DFT results

[HSE06+D3(BJ)] PtS5Sn3Te3 in Cm: density of states within about 0.4 eV of the Fermi level = 0.105 states/eV per atom
[v2-sregTM] Nb2Ta9V3 in P1: density of states within about 0.4 eV of the Fermi level = 1.435 states/eV per atom
[r2SCAN] Al5Co in I4/mcm, Mn_Co center, substituted fraction x = 1/4: density of states within about 0.4 eV of the Fermi level = 0.353 states/eV per atom, spin polarisation near the Fermi level = -15.97 %, net spin moment of the cell = 1.83 μB, largest spin moment on one atom = 2.053 μB
[SCAN] CoO3Pd in R-3: density of states within about 0.4 eV of the Fermi level = 0.696 states/eV per atom
[r2SCAN] Al3NiRhRu in P4mm, Ga_Al center (next to 6 Al, 4 Ni and 4 Ru), substituted fraction x = 1/12: density of states within about 0.4 eV of the Fermi level = 0.298 states/eV per atom
[PBEsol] Sr9In3O2 in P-3, Ga substituting for In (site 1 of 2), 1 in 9: density of states within about 0.4 eV of the Fermi level = 0.825 states/eV per atom
[PBEsol] B2Ca3Pt6Si in C2/m, B_i⁰ center, supercell of 36 atoms: density of states within about 0.4 eV of the Fermi level = 0.330 states/eV per atom
[r2SCAN+rVV10] Cr3Cu2SbSe8 in R-3m, V_Cu⁰ center, supercell of 28 atoms: density of states within about 0.4 eV of the Fermi level = 0.354 states/eV per atom, spin polarisation near the Fermi level = 25.65 %, net spin moment of the cell = 16.68 μB, largest spin moment on one atom = 2.999 μB
[HSEsol] NbWSi2C4 in P3m1: density of states within about 0.4 eV of the Fermi level = 0.243 states/eV per atom
[HSE06] Rh14CuAl in P4/mmm, neutral Al-on-Rh antisite (site 4 of 5), 32-atom cell: density of states within about 0.4 eV of the Fermi level = 0.752 states/eV per atom
[rev-vdW-DF2] ScNbSi in I4/mmm: density of states within about 0.4 eV of the Fermi level = 0.883 states/eV per atom
[vdW-DF2] F6GaNi in R-3, Cd_Ga center, substituted fraction x = 1/4: density of states within about 0.4 eV of the Fermi level = 0.212 states/eV per atom, spin polarisation near the Fermi level = 89.67 %, net spin moment of the cell = 3 μB, largest spin moment on one atom = 0.773 μB